We ran r2SCAN-D4//ωB97X-D3(BJ) on the gas-phase electron-impact dissociative ionization Co(CF3)(CO)4 + e⁻ → CO⁺ + Co(CF3)(CO)3 + 2e⁻ (remark: not checked against measurements; a ground state's spin is unsure) and found that its thermodynamic energy threshold E_thr at 0 K is 15.50 eV.
We ran CCSD(T)//ωB97X-D3(BJ) on the gas-phase dissociative ionization e⁻ + B(NMe2)2 → B(NMe2) + NMe2⁺ (rearranged) + 2 e⁻ (remark: not checked against measurements) and found that its thermodynamic energy threshold E_thr at 0 K is 8.95 eV.
We ran PBE0-D3(BJ)//ωB97X-D3(BJ) on the gas-phase ion-pair formation e⁻ + BCl2(iPr-amd) → BCl(iPr-amd)⁺ + Cl⁻ + e⁻ (iPr-amd: N,N'-diisopropylacetamidinato) (remark: not checked against measurements) and found that its thermodynamic energy threshold E_thr at 0 K is 6.16 eV.
We ran CCSD(T)//ωB97X-D3(BJ) on the gas-phase dissociative electron attachment e⁻ + HiPr-fmd → (CH3)2CHNCHNH + iPr⁻ (parent molecule: N,N'-diisopropylformamidine) (remark: not checked against measurements) and found that its thermodynamic energy threshold E_thr at 0 K is 3.69 eV.
When the gas-phase EI fragmentation pathway Cr(CO)5(PF3) + e⁻ → [Cr(CO)5]⁺ + PF3 + 2e⁻ is calculated with PBE0-D3(BJ)//ωB97X-D3(BJ) (remark: not checked against measurements; the double hybrid and the other functionals disagree; a ground state's spin is unsure), the thermodynamic energy threshold E_thr at 0 K is 9.77 eV.
When the gas-phase dissociative ionization e⁻ + GeMe3(SMe) → GeMe3 + SMe⁺ (rearranged) + 2 e⁻ is calculated with PBE0-D3(BJ)//ωB97X-D3(BJ) (remark: not checked against measurements), the thermodynamic energy threshold E_thr at 0 K is 11.33 eV.
When the gas-phase ion-pair formation e⁻ + Pt(MeCp)Me2(NH2) → Pt(MeCp)Me(NH2)⁺ + CH3⁻ + e⁻ is calculated with PBE0-D3(BJ)//ωB97X-D3(BJ) (remark: not checked against measurements), the thermodynamic energy threshold E_thr at 0 K is 8.06 eV.
We ran B2GP-PLYP-D3(BJ)//ωB97X-D3(BJ) on the gas-phase dissociative ionization e⁻ + SiCl3(hmds) → SiCl3 + hmds⁺ (rearranged) + 2 e⁻ (hmds: bis(trimethylsilyl)amido) (remark: not checked against measurements) and found that its thermodynamic energy threshold E_thr at 0 K is 10.44 eV.
When the gas-phase dissociative ionization e⁻ + Sc(OH)(OiPr)2 → Sc(OH)(OiPr) + OiPr⁺ (rearranged) + 2 e⁻ is calculated with r2SCAN-D4//ωB97X-D3(BJ) (remark: not checked against measurements), the thermodynamic energy threshold E_thr at 0 K is 10.47 eV.
When the gas-phase dissociative ionization e⁻ + NEtMe2 → NMe2⁺ (rearranged) + C2H5 + 2 e⁻ (parent molecule: ethyldimethylamine) is calculated with r2SCAN-D4//ωB97X-D3(BJ), the thermodynamic energy threshold E_thr at 0 K is 8.84 eV.
We ran B2GP-PLYP-D3(BJ)//ωB97X-D3(BJ) on the gas-phase dissociative electron attachment e⁻ + V(NtBu)F3 → VF3⁻ + NtBu (remark: not checked against measurements) and found that its thermodynamic energy threshold E_thr at 0 K is 2.96 eV.
We ran r2SCAN-D4//ωB97X-D3(BJ) on the process TeCl(NiPr2)(g) + e⁻ → Te(NiPr2)(g) + Cl⁺(g) + 2e⁻ (remark: not checked against measurements) and found that its thermodynamic energy threshold E_thr at 0 K is 15.75 eV.